At the PBEsol level, LaY₂Cu [P4/mmm] shows an atomic volume of 26 Å3/atom.
At the LDA level, V₄I₃Br₅ [Cm] (remark: not the ground state; doubtful) shows an orientationally averaged effective hole mass (harmonic average) of 2.484 mₑ.
At the PBEsol level, CaPtMnSi₂ [I4̄m2] shows an enthalpy of formation of -0.7 eV atom⁻¹.
According to MACE-MPA-0+D3(BJ) (machine-learned potential), AlNbO4 [Cmmm] (-1.5% uniaxial strain along [100]) has an atomic volume of 10 Å3/atom.
According to PET-MAD-S 1.6 (machine-learned potential), BaGa₆ [P4/mmm] has an enthalpy of formation of -0.3 eV atom⁻¹.
At the r2SCAN+rVV10 level, CaCu₃B [P4mm] shows an average DOS within approximately ±0.2 eV of the Fermi level of 0.255 states/eV per atom.
According to AM05+SOC, Hf₂MoPt [Fm3̄m] has a calculated band gap Eg of 0.0 eV.
At the r2SCANh level, In6PSb5 [C222] (at 1.5 GPa) shows a calculated minimum direct band gap of 0.690 eV.
At the LDA level, Li3TlI4 [Cmmm] shows an atomic volume of 29 Å3/atom.
According to r²SCAN, YSeO3F [P21/m] (+1.5% uniaxial strain along [100], other dimensions held) has a minimum optical phonon frequency ω_min at the Γ point (imaginary modes negative) of 49.03 cm-1, a direction-averaged optical dielectric constant of 2.795 and a mean long-wavelength refractive index of 1.672.
According to r²SCAN, Ca2H2O2ClBr [P3m1] has an enthalpy of formation of -2.3 eV atom⁻¹.
At the LDA+SOC level, HfZrSe3Te [P3m1] (+2% biaxial strain in the (0001) plane) shows an average DOS within approximately ±0.2 eV of the Fermi level of 0.201 states/eV per atom.
According to PET-OMat-S+D3(BJ) (machine-learned potential), rhombohedral MoS₂ (+2.4% shear strain between [1-100] and [0001]) has a minimum optical phonon frequency ω_min at the Γ point (imaginary modes negative) of 283.1 cm-1.
According to PBEsol, La₂AgAuIn₂Ga₄ [C2] has a minimum optical phonon frequency ω_min at the Γ point (imaginary modes negative) of 44.93 cm-1.
At the rVV10 level, CrSe₂ [Cmcm] shows a density ρ of 5.803 g/cm^3, an average nearest-neighbor distance ⟨dNN⟩ of 2.459 angstrom, a lattice parameter a of 3.272 angstrom, a unit-cell parameter b of 5.707 angstrom, a c of 12.87 angstrom and an average Se-site bond length (3 nearest neighbors) of 2.467 angstrom.
According to DSH, TaIrSi [F4̄3m] has a calculated minimum direct band gap of 1.943 eV.